{"compound": "LuPtP", "space_group": "P-6m2", "system": "(11-20) surface, 4.1 Å film", "method": "r2SCAN meta-GGA", "surface formation energy [J/m2]": 1.56}
{"compound": "TaMo", "space_group": "P4/nmm", "system": "(100) surface plane, film 8.0 angstroms in thickness", "method": "EAM (force field)", "surface formation energy [J/m2]": 2.49}
{"compound": "CaAlF₆", "space_group": "Fm3̄m", "system": "(001) surface plane, film 12.1 angstroms in thickness", "method": "r²SCAN+D4", "remark": "doubtful: it includes the strain energy of another functional's geometry", "surface formation energy [J/m2]": 0.38}
{"compound": "VCo₃", "space_group": "Pm3̄m", "system": "(111) surface plane, film 6.0 angstroms in thickness", "method": "MEAM (force field)", "surface formation energy [J/m2]": 2.15}
{"compound": "Mn2AlSi", "space_group": "P4/mmm", "system": "(110) surface, 6.1 Å film", "method": "r2SCAN meta-GGA", "surface formation energy [J/m2]": 1.14}
{"compound": "CeS2", "space_group": "P4/nmm", "system": "(100) surface, 12.0 Å film", "method": "SevenNet-0 (machine-learned potential)", "surface formation energy [J/m2]": 0.15}
{"compound": "ordered Ga₀.₅Al₀.₅As", "space_group": "Imm2", "system": "(100) surface plane, film 5.6 angstroms in thickness", "method": "DFT (PBEsol)", "surface formation energy [J/m2]": 0.51}
{"compound": "V2Co2Au", "space_group": "P4/mbm", "system": "(100) surface, 13.6 Å film", "method": "DFT (PBEsol)", "remark": "doubtful: the cells may be in different spin or electronic states, so their differences needn't come from the stated change", "surface formation energy [J/m2]": 2.69}
{"compound": "TaPt", "space_group": "P4/mmm", "system": "(101) surface plane, film 18.4 angstroms in thickness", "method": "DFT-LDA", "remark": "doubtful: it includes the strain energy of another functional's geometry", "surface formation energy [J/m2]": 2.62}
{"compound": "LiTl₂TiCl₆", "space_group": "R3̄", "system": "(101̄0) surface plane, film 6.0 angstroms in thickness", "method": "r2SCAN meta-GGA", "surface formation energy [J/m2]": 0.21}
{"compound": "Y₂SiSe", "space_group": "R3̄m", "system": "(112̄0) surface plane, film 6.1 angstroms in thickness", "method": "DFT (PBEsol)", "surface formation energy [J/m2]": 1.44}
{"compound": "PtB", "space_group": "I4/mmm", "system": "(100) surface, 5.7 Å film", "method": "DFT (PBEsol)", "surface formation energy [J/m2]": 2.20}
{"compound": "Ba₄AsBr₅", "space_group": "Immm", "system": "(100) surface plane, film 9.7 angstroms in thickness", "method": "MACE-MPA-0+D3(BJ) (machine-learned potential)", "surface formation energy [J/m2]": 0.48}
{"compound": "TaVSi", "space_group": "P4/nmm", "system": "(100) surface plane, film 12.3 angstroms in thickness", "method": "r²SCAN+SOC", "surface formation energy [J/m2]": 2.94}
{"compound": "TaMoO₄", "space_group": "I4₁md", "system": "(100) surface plane, film 10.3 angstroms in thickness", "method": "SCAN", "remark": "doubtful: it includes the strain energy of another functional's geometry", "surface formation energy [J/m2]": 1.42}
{"compound": "KLi₂F₃", "space_group": "I4/mmm", "system": "(100) surface plane, film 7.5 angstroms in thickness", "method": "N12-SX", "remark": "doubtful: it includes the strain energy of another functional's geometry", "surface formation energy [J/m2]": 0.45}
{"compound": "Ca₂RhN₂", "space_group": "I4/mmm", "system": "(001) surface plane, film 12.2 angstroms in thickness", "method": "HSEsol", "remark": "doubtful: it includes the strain energy of another functional's geometry", "surface formation energy [J/m2]": 0.91}
{"compound": "TaCo", "space_group": "Cmcm", "system": "(010) surface plane, film 4.1 angstroms in thickness", "method": "HSE06 hybrid DFT", "remark": "doubtful: it includes the strain energy of another functional's geometry", "surface formation energy [J/m2]": 3.10}
{"compound": "Rb₂MnCu₂Te₄", "space_group": "C2/m", "system": "(001) surface plane, film 9.6 angstroms in thickness", "method": "DFT (PBEsol)", "surface formation energy [J/m2]": 0.16}
{"compound": "dicobalt germanide", "space_group": "Pnma", "system": "(100) surface plane, film 9.9 angstroms in thickness", "method": "r²SCAN+rVV10", "remark": "doubtful: it includes the strain energy of another functional's geometry", "surface formation energy [J/m2]": 1.80}
{"compound": "TlPS₃", "space_group": "Immm", "system": "(110) surface plane, film 15.4 angstroms in thickness", "method": "r2SCAN meta-GGA", "surface formation energy [J/m2]": 0.08}
{"compound": "NiCu₅", "space_group": "P3̄m1", "system": "(101̄0) surface plane, film 8.7 angstroms in thickness", "method": "r2SCAN meta-GGA", "surface formation energy [J/m2]": 1.94}
{"compound": "ScHfTaO₆", "space_group": "P4₂nm", "system": "(100) surface plane, film 7.2 angstroms in thickness", "method": "DFT (PBEsol)", "surface formation energy [J/m2]": 1.26}
{"compound": "Cd₅SSeTe₃", "space_group": "Cm", "system": "(010) surface plane, film 4.4 angstroms in thickness", "method": "r2SCAN meta-GGA", "surface formation energy [J/m2]": 0.25}